DFT results

Compound	Space group	System	Theory	Result
CuLaMgP2	P3m1	-2.4% biaxial (11-20) strain at constant perpendicular cell length	PBEsol+D3(BJ)	elastic strain energy 15.95 meV atom⁻¹; half-trace of the in-plane stress tensor (compression negative) -5.738 GPa
Co3AlGe2	P6/mmm	using the SnCo3Ge2 cell parameters	r2SCAN+rVV10	N(E) within ~0.2 eV of EF 0.684 states/eV per atom; spin polarization near EF -49.83 %; largest local spin magnetic moment μ_spin 0.166 μ_B
AgMn2InTe4	I-42m	+0.75% biaxial strain in the (001) plane	r2SCAN	V/N 32.8 A^3/atom
ScAlTa2O8	P2/m	-	HSE06	computed band-gap energy 3.83 eV